Computed values

r²SCAN gives Pt₃FeMn (C2/c) a density of states at the Fermi level of 0.52 per eV per atom.
r²SCAN predicts that Cu₂Pt₉Ni (P4/mmm) has a density of states at the Fermi level of 0.80 per eV per atom.